Computed values

interface of Ga0.5625In0.4375As with In0.4375Al0.5625As0.875Sb0.125 grown on In0.375Al0.625As(001) by HSE06+SOC -> E_c(second layer) - E_c(first layer) 0.573 eV, E_v(first layer) - E_v(second layer) 0.0563 eV, computed bandgap of the first layer 0.719 eV, computed bandgap of the second layer 1.35 eV
InAs0.625P0.375/In0.8125Al0.1875As on InAs0.625P0.375(001) by HSE06+SOC -> E_c(second layer) - E_c(first layer) 0.0781 eV, E_v(first layer) - E_v(second layer) -0.0391 eV, computed bandgap of the first layer 0.672 eV, computed bandgap of the second layer 0.711 eV
In0.6875Al0.3125As0.125Sb0.875/Al0.375Ga0.625Sb on Al0.375Ga0.625Sb(001) by HSE06+SOC -> E_c(second layer) - E_c(first layer) 0.275 eV, E_v(first layer) - E_v(second layer) 0.143 eV, computed bandgap of the first layer 0.631 eV, computed bandgap of the second layer 1.05 eV
interface of ZnTe0.4375S0.5625 with ZnSe0.8125S0.1875 grown on GaAs(001) by HSE06+SOC -> E_c(second layer) - E_c(first layer) -0.308 eV, E_v(first layer) - E_v(second layer) 0.507 eV, computed bandgap of the first layer 2.20 eV, computed bandgap of the second layer 2.40 eV